Crystal; Space group; Theory; Remark; Energy of formation [eV per atom]
Cs₂SnCl₆; #164; DFT (PBEsol); -; -1.59
Pb12S10TeSe; C2/m; r2SCAN+rVV10; doubtful: it includes the strain energy of another functional's geometry; -0.68
Ti₂CoZn; #123; HSE06 hybrid DFT; doubtful: it includes the strain energy of another functional's geometry; -0.06
Fe₂Co₃Ni₄; #12; DFT (PBEsol); -; -0.01